At the r2SCAN on r2SCAN+rVV10 geometries level, the adsorbed product of the step O-SiHCl2* + H2O → O-SiHCl(OH)* + HCl (earlier: SiHCl3 binds at O-H and loses Cl as HCl) on amorphous InGaZnO4 with 6.9 OH groups/nm² (surface coverage 0.86 nm⁻²) (remark: one small patch, and a learned potential made the glass; the surface is metastable, as it has a lower form; the product may have lower forms) shows a vacuum-level shift upon adsorption (vs. the adsorbate-free surface) of 0.34 eV. At the r2SCAN on r2SCAN+rVV10 geometries level, intact adsorbed acetylacetone (enol) on bare Si(111), with adatoms and rest atoms (2×2) (coverage 0.65 per nm²) (remark: the real surface's full reconstruction is left out; at best metastable, as a reacted form is lower) shows a vacuum-level shift upon adsorption (vs. the adsorbate-free surface) of -0.26 eV. According to r2SCAN on r2SCAN+rVV10 geometries, the adsorbed product of the step O-H* + O-AlMe(OiPr)* → (O)2Al(OiPr)* + CH4 (earlier: AlMe2(OiPr) monomer binds at O-H and loses Me as CH4) on amorphous Ta2O5 with 4.7 OH groups/nm² (surface coverage 0.79 nm⁻²) (remark: one small patch, and a learned potential made the glass; the surface is metastable, as it has a lower form; the product may have lower forms) has a vacuum-level shift upon adsorption (vs. the adsorbate-free surface) of -0.08 eV. At the r2SCAN on r2SCAN+rVV10 geometries level, the adsorbed product of the step O-Ti(OMe)3* + H2O → O-Ti(OH)(OMe)2* + MeOH (earlier: Ti(OMe)4 monomer binds at O-H and loses OMe as MeOH) on hydroxylated (001) face of anatase-phase TiO2 bearing 4.7 terminal OH groups per square nanometer (surface coverage 0.78 nm⁻²) (remark: the real surface's full reconstruction is left out; the product may have lower forms) shows a vacuum-level shift upon adsorption (vs. the adsorbate-free surface) of -0.64 eV. According to r2SCAN on r2SCAN+rVV10 geometries, reacted hexafluorobutadiene (split into F (on Ga) and C4F5 (on Ga and O)) on adsorbate-free β-Ga2O3(010) (surface coverage 0.73 nm⁻²) (remark: the surface is metastable, as it has a lower form; other products may be lower) has a vacuum-level shift upon adsorption (vs. the adsorbate-free surface) of 0.68 eV. At the r2SCAN on r2SCAN+rVV10 geometries level, intact adsorbed MeSH on fluorinated m-HfO2(-111) at a coverage of 18.3 F atoms nm⁻² (surface coverage 0.76 nm⁻²) (remark: the surface is metastable, as it has a lower form; a bond of the surface opens) shows a vacuum-level shift upon adsorption (vs. the adsorbate-free surface) of -0.52 eV. According to r2SCAN on r2SCAN+rVV10 geometries, the adsorbed product of the step N2H4 → NHNH2* + H* (N2H4 dissociates at a bond to H) on bare (100)-oriented germanium surface with asymmetric dimers in a primitive (2×2) pattern (surface coverage 0.78 nm⁻²) (remark: the product may have lower forms) has a vacuum-level shift upon adsorption (vs. the adsorbate-free surface) of -0.67 eV. At the r2SCAN on r2SCAN+rVV10 geometries level, reacted SiF4 (split into F3Si (on N and Si) and F (on Si)) on adsorbate-free β-Si3N4(0001) (surface coverage 0.67 nm⁻²) (remark: the surface is metastable, as it has a lower form; other products may be lower) shows a vacuum-level shift upon adsorption (vs. the adsorbate-free surface) of -0.01 eV. According to r2SCAN on r2SCAN+rVV10 geometries, reacted TaCl5 (split into Cl4Ta (on In and O) and Cl (on In)) on clean bixbyite In2O3(111) surface (surface coverage 0.56 nm⁻²) (remark: other products may be lower) has a vacuum-level shift upon adsorption (vs. the adsorbate-free surface) of 0.79 eV. According to r2SCAN on r2SCAN+rVV10 geometries, intact adsorbed imidazole on hydroxylated monoclinic ZrO2(-111), with 4.5 bridging OH per nm² (coverage 0.75 per nm²) has a vacuum-level shift upon adsorption (vs. the adsorbate-free surface) of -1.01 eV. According to r2SCAN on r2SCAN+rVV10 geometries, the adsorbed product of the step O-H* + ZnEt2 → O-ZnEt* + C2H6 on amorphous Al2O3 with 7.2 OH per nm² (coverage 0.90 per nm²) (remark: one small patch, and a learned potential made the glass; the surface is metastable, as it has a lower form; the product may have lower forms) has a vacuum-level shift upon adsorption (vs. the adsorbate-free surface) of -0.39 eV. According to r2SCAN on r2SCAN+rVV10 geometries, reacted atomic N (turned into CH3N (with CH3 from the slab, on Si)) on amorphous SiO2 surface with Si-CH3 species at an areal density of 4.1 nm⁻² (surface coverage 0.69 nm⁻²) (remark: one small patch, and a learned potential made the glass; other products may be lower) has a vacuum-level shift upon adsorption (vs. the adsorbate-free surface) of 0.15 eV.